compound  space group  theory  cell volume per atom [A^3/atom]
LuCrFeSi₂  P4/nmm, no. 129  r²SCAN  15.5
Ba₂Cr₅O₁₀  C2/m, no. 12  r²SCAN  13.6